[r2SCAN meta-GGA] LiHgRhF6 (P-31c, No. 163): in-plane electron effective mass m*_ab = 4.2 mₑ, effective electron mass in the c direction = 1.1 mₑ